Computed values

According to ωB97M-V//ωB97X-D3(BJ), the gas-phase dissociation Hf(NMe2)2⁻ → Hf(NMe2) + NMe2⁻ (remark: not checked against measurements; more diffuse functions might bind the anion more; the ion is at best metastable) has a reaction energy for dissociation at 0 K of 3.33 eV. According to ωB97M-V//ωB97X-D3(BJ), the gas-phase dissociation TaPhF4⁺ → TaF4 + Ph⁺ (remark: not checked against measurements) has a reaction energy for dissociation at 0 K of 2.34 eV.